DFT results

ferroelectric orthorhombic HfO2, complex of an Al-on-Hf substitution and a vacant O site, charge +2, spin 1/2, on the O site with 4 Hf at a mean 2.18 Å, about C1 symmetry, nucleus: Hf with 7 O at 2.05 to 2.28 Å, 3.7 Å from the atom with the most spin / r²SCAN on HSE06 geometries (remark: the electron may be partly the host's own) / Voronoi spin population of the atom -0.001 electrons
4H-SiC, Au-on-Si substitution, 4H polytype, charge -2, spin 1/2, on the hexagonal site of Si, about Cs symmetry, nucleus: Si with 4 C at 1.80 to 1.91 Å, 3.07 Å from the atom with the most spin, mean of 2 alike / DFT-HSE06 / Voronoi spin population of the atom 0.008 electrons / site-projected net spin of s character (PAW sphere) 0.001 electrons / atomic p spin population ρ_p (PAW sphere) 0.001 electrons / d-orbital spin population in the atom's PAW sphere 0.002 electrons